Computed values

V4MnRu5 [P4/mmm, No. 123] / r2SCAN / DOS at E_F 0.77 per eV per atom
Sr2Pt4ZnGa3 [P-4m2] / r2SCAN / DOS at E_F 0.48 per eV per atom
SmRuGe [P4/nmm] / r2SCAN / DOS at E_F 0.70 per eV per atom
LaAlSi [P-6m2, No. 187] / r2SCAN / DOS at E_F 0.23 per eV per atom
NiMnSe2 [P4/mmm] / r²SCAN+rVV10 / DOS at E_F 0.11 per eV per atom
Rh4CuZn5 [P4/mmm, No. 123] / r2SCAN / DOS at E_F 0.36 per eV per atom
Hf6CrIn2 [P-62m, No. 189] / r2SCAN / DOS at E_F 0.80 per eV per atom
Ca2GaGe2 [P4/mbm, No. 127] / r2SCAN / DOS at E_F 0.39 per eV per atom
Sc12Co6Ag [Im-3] / r2SCAN / DOS at E_F 0.72 per eV per atom
Ca4PuSe5 [I4/mmm, No. 139] / r²SCAN+rVV10 / DOS at E_F 0.16 per eV per atom
VZn2 [Cmcm, No. 63] / r2SCAN / DOS at E_F 0.36 per eV per atom
CaMgAg [C2/m, No. 12] / r2SCAN / DOS at E_F 0.52 per eV per atom